Within r²SCAN on HSE06 geometries, an antimony dopant on a nitrogen site in wurtzite aluminium nitride (charge -1, spin 1/2, about Cs symmetry, nucleus: Sb with 4 Al at 2.36 to 2.41 Å, part of the defect, 2.41 Å from the atom with the most spin) (remark: the sign means little, as η is near 1) is found to have a quadrupole coupling eQVzz/h of ¹²¹Sb of -63.5 MHz.